PBEsol predicts that SrLa2Cu2O6 (space group I4/mmm, no. 139) has a density of states within about 0.4 eV of the Fermi level of 0.163 states/eV per atom. PBE gives As2Sb2SeTe5 (space group Pm, no. 6) a hole mass (harmonic mean over directions) of 0.145 m_e.